transition-state theory on r²SCAN+rVV10 predicts that the etch step (*O)3SiH + HF(g) → (*O)2SiHF + *OH (HF breaking the Si-O back bond) on hydroxylated (101) face of α-cristobalite (SiO$_2$) bearing 4.9 Q³ silanols per nm² (in-plane cell area of 1.63 nm²) (remark: this method missed its lab check on barriers) has a log10 of the reaction rate per free site in s⁻¹ from the gas phase at 1 Torr and 250 °C of -4.9, a log10 of the reaction rate per free site in s⁻¹ from the gas phase at 1 Torr and 600 °C of -1.9, a log10 k (k in s⁻¹, reaction from the adsorbed state, 25 °C) of -11.5, a log10 k (k in s⁻¹, reaction from the adsorbed state, 250 °C) of -1.3 and a log10 k (k in s⁻¹, reaction from the adsorbed state, 600 °C) of 4.1.
HSE06 ΔSCF on r²SCAN geometries predicts that a Ga atom (neighbours O at 1.80, 1.82 and 1.91 Å; H at 1.63 Å; nearest metal Zn at 3.13 Å; 1.63 Å from the defect) at an O vacancy holding two H (charge 0; as two H on metals; the missing O was bonded to 2 Ga and 1 Zn; nearest metals Zn at 1.8 Å, Ga at 2.0 Å, Ga at 2.2 Å, In at 3.6 Å and Zn at 3.7 Å) in amorphous InGaZnO4 (cooled at 270 K/ps) (remark: not checked against measurements; a learned potential made the glass; includes a lasting rearrangement of the glass) has a Ga 2p XPS binding energy shift vs. the mean over Ga atoms in the defect-free film of 0.09 eV.
B2GP-PLYP-D3(BJ)//ωB97X-D3(BJ) gives the Mo(OH) + F⁻ channel of DEA to gaseous MoF(OH) (remark: not checked against measurements) a 0 K thermochemical limit for the reaction of 2.07 eV.
PBEsol on r²SCAN geometries gives the model's 6 O atoms bonded to three Hf and one Ti in the amorphous HfO2 in a stack of amorphous HfO2 between Ti3AlC(001) electrodes (remark: atoms' shifts narrowly missed their lab check; one small model of the interface; the stack's own moments are left out; the shift's zero is unsure by a few tenths of an eV) an average O 1s binding energy shift without final-state screening, with zero at the mean line in amorphous HfO$_2$ at a distance of 3 to 5.5 Å from the metal of 0.38 eV, a lowest O 1s binding energy shift without final-state screening, with zero at the mean line in amorphous HfO$_2$ at a distance of 3 to 5.5 Å from the metal of 0.18 eV and a maximum initial-state contribution to the O 1s binding-energy shift, measured from the mean line 3 to 5.5 Å into the amorphous HfO$_2$ from the metal of 0.64 eV.
r2SCAN meta-GGA predicts that an O atom (neighbours Ga at 1.87 Å (which has 4 O), Zn at 2.04 Å (4 O), In at 2.19 Å (6 O), In at 2.23 Å (6 O); 2.38 Å from the defect) at interstitial H (charge -1; as H on metal; nearest metals In at 1.8 Å, Zn at 1.8 Å, Ga at 2.8 Å, In at 2.9 Å and Zn at 3.0 Å) in amorphous indium gallium zinc oxide with an atomic ratio of In:Ga:Zn = 4:2:3 (remark: not checked against measurements; a learned potential made the glass; usually not the lowest form at this charge; without the cell's charged background, about 0.2 eV higher per unit of positive charge; with the core hole its sign may differ) has an initial-state ΔBE(O 1s) vs. the O mean in the defect-free film of 0.23 eV and a change in the atom's initial-state O 1s binding energy on introducing the defect of -0.61 eV.
transition-state theory on r²SCAN+rVV10 with PBEsol's prefactor gives a single Ir adatom at an Mn-substituted A-type step of Ir(111), with every second edge atom replaced by Mn (remark: this method missed its lab check on barriers; the adatom is metastable, as it's lower once it enters or rearranges the surface; the added element's arrangement is assumed) a Γ$_{edge}$ per path for hops along the step foot at 25 °C of 9.5e-12 s⁻¹, a Γ$_{edge}$ per path for hops along the step foot at 100 °C of 5.5e-07 s⁻¹, a Γ$_{edge}$ per path for hops along the step foot at 250 °C of 0.15 s⁻¹ and a Γ$_{edge}$ per path for hops along the step foot at 400 °C of 150 s⁻¹.
r2SCAN meta-GGA gives a Zn atom (neighbours O at 1.97, 2.00, 2.09, 2.10 and 2.12 Å; nearest metal Ga at 2.88 Å; 4.78 Å from the defect) at an O vacancy (charge +1; the missing O was bonded to 2 Ga and 1 Zn; nearest metals Ga at 1.9 Å, Zn at 2.2 Å, Ga at 2.9 Å, Ga at 3.0 Å and Ga at 3.6 Å) in amorphous Ga-Zn oxide (Ga:Zn = 1:1) (remark: not checked against measurements; a learned potential made the glass; the isotropic part lacks core polarization; this form is never the stable one in HSE06) an isotropic ⁶⁷Zn hyperfine coupling constant of 8.6 MHz, a smallest-magnitude principal component of the zinc-67 hyperfine interaction of 6.1 MHz, a principal ⁶⁷Zn HFCC (middle in magnitude) of 8.1 MHz and a principal ⁶⁷Zn HFCC (largest in magnitude) of 11.5 MHz.
r²SCAN+rVV10 gives initially unpassivated, dimerized germanium (100) in the buckled p(2×2) structure, after adsorbing 7.8 hydrogen atoms per nm² (cell area 1.28 nm²) (remark: a rebuilt layer, which a real surface needn't reach; this method missed its lab check on level shifts) a ΔE$_{vac}$ vs. the unmodified surface (referenced to the potential deep in the slab) of -0.21 eV.
RPBE on r²SCAN geometries gives an additional iridium atom in the amorphous Zr$_{41}$Si$_{11}$N$_{48}$ matrix (inserted into the largest voids, then relaxed, average over sites) (remark: not checked against measurements; a learned potential made the glass) an E$_{sol}$ (ref. bulk Ir) of 0.02 eV.
harmonic transition-state theory on optB88-vdW//rev-vdW-DF2 gives the reaction Si2H6* → 2 SiH3* on Si-terminated tetragonal MoSi2(112) precovered with 16.9 Si per nm² (A = 1.24 nm²) (remark: the same calculation in rev-vdW-DF2 missed its lab check on clean surfaces' barriers; the layer has a lower arrangement that the search missed; the surface itself rearranges; counts from the reactant's rearranged layer) a log10 γ at 300 °C, γ = reaction probability per gas-surface collision of -6.6.
r²SCAN ΔSCF gives an O atom (neighbours In at 2.11 Å (which has 5 O), In at 2.14 Å (6 O), In at 2.14 Å (6 O), In at 2.27 Å (5 O)) in amorphous In-Zn oxide (In:Zn = 1:2) (defect-free, quenched sample 2) (remark: not checked against measurements; a learned potential made the glass) an O 1s XPS binding energy shift vs. the mean over O atoms in the defect-free film of 0.14 eV.
HSE06 on r²SCAN geometries predicts that an O atom (bonded to 4 Zn; 3.34 Å from the defect) at an O vacancy (charge 0; the missing O was bonded to 2 In and 2 Zn; nearest metals Zn at 1.6 Å, Zn at 1.8 Å, In at 1.9 Å, In at 2.8 Å and Zn at 2.9 Å) in amorphous ternary oxide containing indium and zinc in a mole ratio of 1 to 3 (remark: such values missed their lab check; a learned potential made the glass; the sign means little, as η is near 1) has a ¹⁷O quadrupole coupling C_Q (eQV_zz/h) of 2.57 MHz.